DFT results

DFT-PBEsol gives Zr3NbPd2 [P4/mmm] a bulk modulus of 143 GPa. DFT-HSE06 predicts that the orthorhombic VNi$_5$(100) surface [Cmmm, orthorhombic] (5.2 Å film) has a work function of 4.6 eV. r2SCAN+SOC gives the (11-20) surface of IrZnIn2 [P63/mmc] (11.1 Å film) a work function of 4.5 eV. DFT-HSE06 gives orthorhombic Rb$_4$I$_3$BrF$_4$ [Amm2, orthorhombic] a density of 3.975 g/cm³, a mean distance to the nearest neighbour of 2.634 Å, a lattice constant a of 5.923 Å, a lattice constant b of 5.908 Å, a lattice constant c of 20.97 Å and a mean distance from I to its 2 nearest neighbours of 2.599 Å. DFT-HSE06 gives the (110) surface of MoRu2Al [P4/mmm] (4.2 Å film) (remark: doubtful: it includes the strain energy of another functional's geometry) a surface energy of 2.6 J/m2. BLYP gives tetragonal NbNiAl$_2$ [P4/mmm, tetragonal] (remark: doubtful: it includes the strain energy of another functional's geometry) a formation energy of -0.5 eV/atom. HSE06+D3(BJ) predicts that monoclinic Nb$_3$WSe$_8$ [Cm, monoclinic] (remark: doubtful: it includes the strain energy of another functional's geometry) has a formation energy of -0.9 eV/atom. DFT-HSE06 predicts that the trigonal La$_2$Pd$_6$Al(10$\bar{1}$0) surface [P$\bar{3}$m1, trigonal] (5.0 Å film) (remark: doubtful: it includes the strain energy of another functional's geometry) has a surface energy of 1.1 J/m2. optPBE-vdW gives a Cu dopant on a Mg site in orthorhombic Mg$_2$GaPN$_4$ [Pmn2$_1$, orthorhombic] (25% Cu) a net spin moment of the cell of 0.998 μB and a largest spin moment on one atom of 0.426 μB. DFT-PBEsol predicts that Eu substituting for Ba in BaSi2 [P6/mmm] (1 in 12) has a density of states within about 0.4 eV of the Fermi level of 0.589 states/eV per atom, a spin polarisation near the Fermi level of 11.05 %, a net spin moment of the cell of 6.778 μB and a largest spin moment on one atom of 6.796 μB. BEEF-vdW predicts that a neutral Cu monovacancy in trigonal Pd$_7$Cu$_2$ [P$\bar{3}$1m, trigonal] (27-atom cell, Pd-rich) (remark: doubtful: it includes the strain energy of another functional's geometry) has a formation energy of 1.1 eV. DFT-r2SCAN gives a Pd dopant on a Ta site in θ-TaN [P$\bar{6}$m2, hexagonal] (5.56% Pd) a density of states within about 0.4 eV of the Fermi level of 0.124 states/eV per atom. HSE12s predicts that the hexagonal Ti$_2$Al(10$\bar{1}$0) surface [P6$_3$/mmc, hexagonal] (7.8 Å film) has a theoretical band gap of 0.0 eV. DFT-HSE06 predicts that the hexagonal TaNbInC(11$\bar{2}$0) surface [P$\bar{6}$m2, hexagonal] (6.3 Å film) has a theoretical band gap of 0.0 eV. r2SCAN+SOC predicts that the monoclinic Pd$_2$Cu$_2$Sn(110) surface [C2/m, monoclinic] (10.1 Å film) (remark: doubtful: it includes the strain energy of another functional's geometry) has a surface energy of 1.5 J/m2. DFT-r2SCAN gives I substituting for Se (next to 2 Hg and 2 Zn) in HgZn2SSe2 [Cm] (1 in 12) a lattice constant a of 13.60 Å, a lattice constant b of 4.035 Å, a lattice constant c of 5.831 Å, a mean distance from the doped site to its 4 nearest neighbours of 2.933 Å and a change in volume per atom of 2.555 %. PET-OMat-S (machine-learned potential) gives neutral Si on the Ge site (next to 4 Si) in monoclinic Ge$_4$Si$_9$C [Cm, monoclinic] (28-atom cell, from the pure elements) a formation energy of -0.1 eV. DFT-PBEsol predicts that Ir substituting for Co (next to 4 Ge, 2 Pd and 6 Ti) in Ti2CoPdGe2 [Amm2] (1 in 6) has a substitution energy of -0.3 eV. SG4 gives a neutral Se monovacancy (site 2 of 2) in hexagonal ScSe [P6$_3$/mmc, hexagonal] (32-atom cell, Sc-rich) a formation energy of 0.8 eV. DFT (LDA) gives Ir substituting for Rh in RhCo2Ni3Al6 [P4mm] (1 in 4) a density of states within about 0.4 eV of the Fermi level of 0.459 states/eV per atom and a largest spin moment on one atom of 0.004 μB. DFT-r2SCAN gives the rhombohedral Ga$_2$Al$_3$(10$\bar{1}$1) surface [R$\bar{3}$m, rhombohedral] (10.0 Å film) a density of states within about 0.2 eV of the Fermi level of 0.387 states/eV per atom. evGW@r2SCAN predicts that triclinic AlPTe$_2$Se$_2$ [P1, triclinic] has a theoretical band gap of 1.9 eV. DFT-PBEsol predicts that hexagonal SnCo$_3$Ge$_2$ [P6/mmm, hexagonal] has a density of states within about 0.4 eV of the Fermi level of 0.558 states/eV per atom. sX-LDA gives a thin film exposing the (100) face of InAl$_2$P$_2$As (about 8 Å thick (on the ordered crystal's own axes), with Sb for the outermost As) a theoretical band gap of 1.0 eV.